First-principles data

Compound; Symmetry; Functional; Result
rhombohedral LaCuGa2 intermetallic; R-3m, No. 166; r²SCAN; "lowest zone-centre optic mode frequency (negative when imaginary) 93.69 cm-1; ρ_ph(300 K) in the ab plane 19.41 μΩ cm; phonon-limited electrical resistivity ρ_c at 300 K 43.16 μΩ cm; λ_e-ph 0.408; electron mean free path at 300 K 7.030 nm"
monoclinic ScInN2 (scandium indium nitride); C2/m, No. 12; PBEsol; "lowest zone-centre optic mode frequency (negative when imaginary) 124.3 cm-1; mean clamped-ion dielectric constant 9.570; average lattice thermal conductivity at 300 K 9.518 W m-1 K-1; κ_l,avg (300 K, no isotope scattering) 9.523 W m-1 K-1; polarization-averaged long-wavelength refractive index 3.094"